{"compound": "substrate-free film of 6 cation layers cut parallel to (0001) from a wurtzite-type ZnO crystal (P63mc)", "system": "2×2 cell, with 1 × (Cl⁻ added on the positive face and H⁺ added on the negative face) per 36 Å² cell", "method": "r2SCAN+rVV10", "remark": "not checked against measurements", "average bond length d_avg of Cl coordinated to 2 metal atoms at the surface with positive polarization charge [Å]": 2.43, "average net atomic charge (Bader) of chlorine with 2 cation neighbors at the polarization's positive face [e]": -0.66, "average bond length d_avg of O coordinated to 4 metal atoms at the surface with positive polarization charge [Å]": 1.97, "average net atomic charge (Bader) of oxygen with 4 cation neighbors at the polarization's positive face [e]": -1.26}